CoGaGe (space group No. 129), (001) in-plane biaxial strain of +2.4%
functional: DFT (PBEsol)
strain normal to the (001) plane: -1.238 %

PtZn8 (space group I4/mmm)
functional: PET-OMAD-S (machine-learned potential)
elastic constant C44: 28.40 GPa
Poisson's ratio (Hill average): 0.413
longitudinal speed of sound in a polycrystal: 3.723 km/s
transverse speed of sound in a polycrystal: 1.435 km/s
elastic Debye temperature: 201.7 K